formula; symmetry; system; functional; remark; formation energy [eV]
NbW2MoTe8; P3m1; neutral Nb-on-Te antisite (site 4 of 8), 36-atom cell, from the pure elements; r²SCAN+rVV10; -; 3.0
La₂Sc₂Bi₂P; I4/mmm; neutral lanthanum-site vacancy (V(La)), 35-atom simulation cell, with respect to the elemental phases; DFT (PBEsol); -; 2.2
Cd5Se3Te2; I-4m2; neutral Cd vacancy (site 1 of 3), 30-atom cell, from the pure elements; HSE06 hybrid DFT; doubtful: it includes the strain energy of another functional's geometry; 2.7
Ba₃ScNb₂O₉; P-3m1; neutral oxygen-site vacancy (V(O)) (next to 1 Nb and 1 Sc), 30-atom simulation cell, with respect to the elemental phases; optPBE-vdW; doubtful: it includes the strain energy of another functional's geometry; 6.7
Al₃PAs₂; C2; neutral phosphorus-site vacancy (V(P)), 48-atom simulation cell, with respect to the elemental phases; r²SCAN+rVV10; doubtful: it includes the strain energy of another functional's geometry; 4.7
YSc₆InN₈; R3m; neutral nitrogen-site vacancy (V(N)) (site 6 of 8), 48-atom simulation cell, with respect to the elemental phases; BEEF-vdW; doubtful: it includes the strain energy of another functional's geometry; 1.6
Ti₆V₇; R-3m; neutral titanium-site vacancy (v(Ti)) (15-fold site), 52-atom cell, V-rich growth conditions; HSE06 hybrid DFT; doubtful: it includes the strain energy of another functional's geometry; 2.8
Y4Ag3Ga; R-3m; neutral Ag-on-Y antisite (next to 5 Ag and 3 Ga), 32-atom cell, from the pure elements; DFT (PBEsol); -; 1.1
ordered LaPt₂Ge₀.₅Si₁.₅; P-4m2; neutral antisite lanthanum on the platinum sublattice (La(Pt)) (site 1 of 3), 30-atom simulation cell, with respect to the elemental phases; HSE06 hybrid DFT; doubtful: it includes the strain energy of another functional's geometry; 2.6
Ni₂B; Fm-3m; neutral nickel-site vacancy (V(Ni)), 24-atom cell, B-rich growth conditions; SCAN; doubtful: it includes the strain energy of another functional's geometry; 1.4
In₄Al₂N₅As; Cm; neutral antisite arsenic on the indium sublattice (As(In)) (site 3 of 4), 36-atom simulation cell, with respect to the elemental phases; DFT (PBEsol); -; 1.8
ordered GaP₀.₂₅As₀.₇₅; P3m1; neutral antisite phosphorus on the gallium sublattice (P(Ga)) (site 7 of 8), 48-atom simulation cell, with respect to the elemental phases; vdW-DF-C09; doubtful: it includes the strain energy of another functional's geometry; 2.5
LaCoN₃; C2/m; neutral cobalt-site vacancy (V(Co)), 30-atom simulation cell, with respect to the elemental phases; r2SCAN meta-GGA; -; 1.0
YCuSi; P4/nmm; neutral yttrium-site vacancy (V(Y)), 24-atom simulation cell, with respect to the elemental phases; HSE06 hybrid DFT; doubtful: it includes the strain energy of another functional's geometry; 4.2
Co3Ni3In2; Amm2; neutral In vacancy (site 1 of 2), 32-atom cell, from the pure elements; DFT (PBEsol); -; 2.6
ordered Hg₀.₅Zn₀.₅Te; P1; neutral tellurium-site vacancy (V(Te)) (site 6 of 6), 24-atom simulation cell, with respect to the elemental phases; r2SCAN meta-GGA; -; 1.3
ZrTa₂MoS₈; Pmm2; neutral sulfur-site vacancy (V(S)) (next to 2 Mo and 1 Ta), 24-atom simulation cell, with respect to the elemental phases; rVV10; -; 3.0
ordered LaP₀.₅As₀.₅; P4/mmm; neutral phosphorus self-interstitial (Pᵢ), 32-atom simulation cell, with respect to the elemental phases; DFT (PBEsol); -; 1.1
VCrIr₆; P-6m2; neutral iridium-site vacancy (v(Ir)) (site 1 of 2), 24-atom simulation cell, with respect to the elemental phases; r2SCAN meta-GGA; -; 2.7
Ti₂TaB₆; P-31m; neutral tantalum-site vacancy (V(Ta)), 54-atom simulation cell, with respect to the elemental phases; rMS-RPBEl; doubtful: it includes the strain energy of another functional's geometry; 2.8
ordered PbS₀.₆₂₅Se₀.₃₇₅; Pm; neutral antisite lead on the sulfur sublattice (Pb(S)) (site 1 of 5), 32-atom simulation cell, with respect to the elemental phases; SevenNet-0 (machine-learned potential); -; 1.9
Ti₃Ni₄Si₄; C2/m; neutral silicon-site vacancy (V(Si)) (9-fold site), 33-atom simulation cell, with respect to the elemental phases; HSE06 hybrid DFT; doubtful: it includes the strain energy of another functional's geometry; 3.7
YCu3Al2; P6/mmm; neutral Cu-on-Al antisite, 36-atom cell, from the pure elements; HSE06 hybrid DFT; doubtful: it includes the strain energy of another functional's geometry; 0.7
ordered Ba₀.₂₅Sr₀.₇₅S; Cmmm; neutral antisite barium on the strontium sublattice (Ba(Sr)) (site 2 of 2), 48-atom simulation cell, with respect to the elemental phases; vdW-DF3-opt1; doubtful: it includes the strain energy of another functional's geometry; 0.1